transition-state theory on optB88-vdW//r2SCAN+rVV10 run on amorphous HfO2 surface with an OH density of 6.7 nm⁻², tetrakis(dimethylamido)hafnium adsorbed on a full inhibitor layer of imidazole (bound by imidazole + OH* → C3H3N2* + H2O; 3.3 per nm²), at a gas pressure of 10 Pa, in a 1.19 nm² simulation cell (remark: not checked against measurements; one patch of a glass that a learned potential made; with estimated vibrations) finished: log10(equilibrium coverage) of the molecularly adsorbed species at 250 °C, as a fraction of sites and with reactions neglected = -2.3
transition-state theory on r2SCAN+rVV10 run on amorphous SiO2 surface with an OH density of 4.1 nm⁻², reaction O-H* + Ni(dmap)2 → O-Ni(dmap)* + Hdmap (Ni(dmap)2 = bis(1-dimethylamino-2-propoxo)nickel) at a full inhibitor layer of (dimethylamino)trimethylsilane (bound by SiMe3(NMe2) + H* → SiC3H9* + C2H7N; 2.8 per nm²), at a gas pressure of 10 Pa, in a 1.45 nm² simulation cell (remark: not checked against measurements; crowded by its periodic images; from a constrained structure, not a true saddle; its electronic state is in doubt; one patch of a glass that a learned potential made; the final products' energy is unknown; the slab has a lower form; with estimated vibrations) finished: log₁₀ of the net reaction rate per surface site (s⁻¹) at 150 °C, side reactions ignored = -32.4, log₁₀ of the net reaction rate per surface site (s⁻¹) at 250 °C, side reactions ignored = -27.1, log₁₀ of the net reaction rate per surface site (s⁻¹) at 350 °C, side reactions ignored = -23.5
r2SCAN+rVV10 run on clean TiN(100), reaction MoO2Cl2 → MoO2Cl* + Cl* at a full inhibitor layer of benzaldehyde (bound by benzaldehyde → benzaldehyde*; 2.2 per nm²), 1.78 nm² supercell (remark: not checked against measurements; from a constrained structure, not a true saddle; the inhibitors move aside, over an unknown barrier) finished: transition-state energy relative to the separated reactants = -2.88 eV, transition-state destabilization by the inhibitor (positive if raised), inhibited minus uninhibited surface at their respective best sites = 1.07 eV
r2SCAN+rVV10 run on W (110), bare, reaction Ru(acac)3 → C15H20O6Ru* + H* (by C-H scission; Ru(acac)3 = tris(acetylacetonato)ruthenium), 1.48 nm² supercell (remark: not checked against measurements) finished: reaction energy from the separated reactants to the adsorbed products, with the surface annealed = -6.97 eV
r2SCAN+rVV10 run on bare Ru(0001), bis(ethylcyclopentadienyl)ruthenium adsorbed on a full inhibitor layer of chlorotrimethylsilane (bound by SiMe3Cl → SiC3H8Cl* + ½ H2; 2.5 per nm²), less one molecule per cell,, 1.57 nm² cell (remark: not checked against measurements; a better pose may have been missed; includes a rearrangement of the surface; the inhibitors move aside, over an unknown barrier) finished: molecular adsorption energy (negative if bound) = -0.49 eV